Calculated properties

At the HISS level, the Ta_Hf defect in HfO2 in Pca21, #29 (net spin 1 μB at charge 0 and 2 μB at charge -1) (remark: such values missed their lab check) shows a vertical emission energy if radiative (electron capture at charge 0) of 0.23 eV, a vertical photoionization energy (electron release from charge -1) of 2.12 eV, a vertical emission energy if radiative (hole capture at charge -1) of 4.85 eV and a vertical photoionization energy (hole release from charge 0) of 6.74 eV.
At the DFT (r2SCAN) level, the Co_Si defect in 4H-SiC in P63mc, #186 (on the hexagonal site of Si, net spin 0 μB at charge +1 and 1 μB at charge 0) (remark: such energies were too low in their lab check) shows a vertical emission energy if radiative (electron capture at charge +1) of 1.50 eV, a vertical photoionization energy (electron release from charge 0) of 2.12 eV, a vertical emission energy if radiative (hole capture at charge 0) of 0.48 eV and a vertical photoionization energy (hole release from charge +1) of 1.11 eV.
At the DD-r2SCAN level, the P_O defect in low quartz (SiO2) (net spin 2 μB at charge +1 and 1 μB at charge 0) (remark: the spin is unsure; such values missed their lab check) shows a vertical emission energy if radiative (electron capture at charge +1) of 5.24 eV, a vertical photoionization energy (electron release from charge 0) of 7.90 eV, a vertical emission energy if radiative (hole capture at charge 0) of 2.68 eV and a vertical photoionization energy (hole release from charge +1) of 5.34 eV.
According to DFT (r2SCAN), the N_Si defect in beta-Si3N4 in P63/m, #176 (net spin 0 μB at charge -1 and 1 μB at charge -2) (remark: such energies were too low in their lab check) has a vertical emission energy if radiative (electron capture at charge -1) of 1.66 eV, a vertical photoionization energy (electron release from charge -2) of 3.55 eV, a vertical emission energy if radiative (hole capture at charge -2) of 1.44 eV and a vertical photoionization energy (hole release from charge -1) of 3.33 eV.
According to HISS, the V_Ga–H_i center in α-GaN (net spin 1 μB at charge -1 and 0 μB at charge -2) (remark: such values missed their lab check) has a vertical emission energy if radiative (electron capture at charge -1) of 1.13 eV, a vertical photoionization energy (electron release from charge -2) of 2.59 eV, a vertical emission energy if radiative (hole capture at charge -2) of 1.47 eV and a vertical photoionization energy (hole release from charge -1) of 2.93 eV.
According to DFT (r2SCAN), the Re_i defect in diamond cubic Si (net spin 1 μB at charge 0 and 2 μB at charge -1) (remark: the spin is unsure; such energies were too low in their lab check) has a vertical emission energy if radiative (hole capture at charge -1) of 0.74 eV.
At the HISS level, C on O's site in beta-Ga2O3 in C2/m (on the O site with 3 Ga neighbours at a mean 1.91 Å, net spin 1 μB at charge +3 and 0 μB at charge +2, in a metastable form at charge +3) (remark: it has rearranged away from the named sites; one charge is never the lowest (negative U); the host also self-traps holes; such values missed their lab check) shows a vertical emission energy if radiative (hole capture at charge +2) of 0.80 eV and a vertical photoionization energy (hole release from charge +3) of 3.92 eV.